First-principles data

At the r²SCAN+rVV10 level, the cubic LaRh2(110)/tetragonal InGaSb2(100) [zincblende (110)] interface, coincidence cell 2 (remark: this method failed a lab check: work of separation) shows a work of separation (WoS) of 2.27 J/m2.
At the r²SCAN+rVV10 level, Fm-3m K2SnCl6(100) on Fm-3m SrPo(100) shows a work of separation (WoS) of 0.238 J/m2, a minimum interfacial distance of 3.08 Å and an interface dipole of -1.92 eV.
At the r²SCAN+rVV10 level, the hexagonal GaN(10-10)/orthorhombic ScAlN2(010) [wurtzite (10-10)] interface shows a work of separation (WoS) of 3.93 J/m2, a minimum interfacial distance of 1.99 Å and an interface dipole of 2.36 eV.
At the r²SCAN+rVV10 level, I41/amd ScPO4(110) on Pm-3m SrTiO3(100) shows a work of separation (WoS) of 0.756 J/m2, a minimum interfacial distance of 2.04 Å and an interface dipole of 1.08 eV.
According to r²SCAN+rVV10, Pm-3m LaMg(111) on Cmce KO(111) (remark: this method failed a lab check: work of separation) has a work of separation (WoS) of 1.62 J/m2.
According to r²SCAN+rVV10, the cubic MgO(100)/rhombohedral ZrCl2(0001) interface has a work of separation (WoS) of 0.332 J/m2, a minimum interfacial distance of 3.04 Å and an interface dipole of 0.341 eV.
According to r²SCAN+rVV10, the cubic GaN(100)/cubic BaO(100) interface has a work of separation (WoS) of 2.01 J/m2, a minimum interfacial distance of 1.87 Å and an interface dipole of 1.56 eV.
According to r²SCAN+rVV10, I41/amd Sn(101) on P6/mmm TaB2(10-11) has a work of separation (WoS) of 1.62 J/m2, a minimum interfacial distance of 2.40 Å and a Φ(Sn) − Φ(TaB2) of -0.282 eV.